r2SCAN predicts that yttrium aluminum oxide (YAl₃O₆) (C2/c) has a volumetric mass density of 4.14 g/cm³, a formation energy with respect to competing phases of 42 meV per atom and a cohesive energy per atom of 6.64 eV/atom. r²SCAN+rVV10 gives hafnium zirconium nitride (HfZr₂N₃) (P3̄m1) a volumetric mass density of 9.42 g/cm³, a formation energy with respect to competing phases of 39 meV per atom, a cohesive energy per atom of 7.52 eV/atom and an electronic DOS g(EF) of 0.31 per eV per atom. r2SCAN predicts that erbium iridium phosphide (ErIrP) (I4₁md) has a heat of formation of -1.36 eV/atom. r2SCAN gives the (001) facet of hafnium zirconium nitride (Hf₄ZrN₅) (I4/m) (remark: on (001), O next to Hf, H to N) an energy of dissociatively adsorbed H₂O with adjacent fragments, using the r²SCAN functional of -0.98 eV. PBEsol gives titanium cobalt boride (Ti₃Co₂₀B₆) (Fm3̄m) a bulk modulus K of 270 GPa. r²SCAN+rVV10 gives niccolite (nickel arsenide) a G-modulus of 59 GPa and a modulus of elasticity of 157 GPa. r2SCAN predicts that strontium hafnium nitride (SrHf₄N₅) (I4/m) has a volume of 12.5 Å3/atom. r2SCAN predicts that schreibersite (triiron phosphide) has a G-modulus of 74 GPa and a modulus of elasticity of 194 GPa. r2SCAN gives Nd5NiS4 (C2/m) a heat of formation of -1.88 eV/atom. r2SCAN gives a neutral S vacancy in ZnAl2S4 (I-4) (S-rich) an energy of formation of 3.89 eV. G0W0 with the Wannier-Mott model (from r²SCAN) gives InGaO₃ II (remark: estimated for the indirect exciton, with the direct one at 3.84 eV, and with the binding by the Wannier-Mott model) a theoretical Eg^opt (G0W0+BSE) of 3.54 eV. In the lab, InGaO3 (β-Ga2O3 type, C2/m) shows a band gap of 3.3 eV (approximate). r²SCAN+rVV10 gives the (112) surface of C3S2 (Cmce) a surface energy per unit area of 0.12 J/m². HSE06+D3 predicts that MoTe₁₆Se₇O₅₆ (Cm) has a heat of formation of -0.89 eV/atom. r2SCAN predicts that hafnium titanium zinc nitride (HfTiZnN) (Cmcm) has a volume of 13.6 Å3/atom. the study of doping limits (r²SCAN, against HSE06's band edges) gives TiTaSbO6 (P-1) an EC − EF at the n-type doping limit of 1.04 eV and a p-type doping limit relative to the valence band maximum of 2.06 eV. the study of a defect (r²SCAN, against HSE06's band edges) predicts that a Se interstitial in Ag₃Sn₂Ge₃P₆ (I4̄3m) has a defect formation energy for a midgap Fermi level, minimized over the allowed atomic chemical potentials of 1.35 eV and an interstitial E_f at EF = Eg/2 (elemental chemical potential) of 0.58 eV.